DFT results

Formula & Symmetry & Functional & Remark & Result \\
\hline
Rb2ScInIBr5 & P1 & r2SCAN+D3(BJ)-ATM+SOC & - & mixing enthalpy with respect to R$\bar{3}$ Rb$_2$ScInI$_6$ and R$\bar{3}$ Rb$_2$ScInBr$_6$ -3.572 meV atom⁻¹ \\
tetragonal Cd1 Ga1 Zn2 & P4/mmm & r2SCAN+SOC & - & DOS within ~0.2 eV of E$_F$ 0.238 states/eV per atom \\
tetragonal Al1 Ge1 Mg6 & P4/mmm & HSE06 hybrid DFT & - & DOS within ~0.2 eV of E$_F$ 0.352 states/eV per atom \\
trigonal O8 Pb1 Sr1 V2 & P$\bar{3}$ & DFT (PBEsol) & doubtful: two programs disagree under PBEsol & S-wave velocity of the polycrystalline material 1.577 km/s; elastic Debye temperature θ$_D$ 205.2 K \\